DFT results

According to RPBE ΔSCF on r²SCAN+rVV10 geometries, a surface Cu atom (bonded to H and 7 Cu; 0.1 Å above the adsorbate-free surface's top heavy atom; one of 2 alike) beside the adsorbed product of the step NH3 → NH2* + H* (NH3 dissociates at a bond to H) on Cu(110) (clean surface) (adsorbed at a surface density of 0.93 × 10¹⁴ per cm²) (remark: the product may have lower forms) has an EB(Cu 2p3/2) (EF = 0, calibrated to one experimental line) of 932.59 eV and a copper 2p3/2 core-electron binding energy shift (ΔCEBE) from the same level in the substrate of -0.22 eV.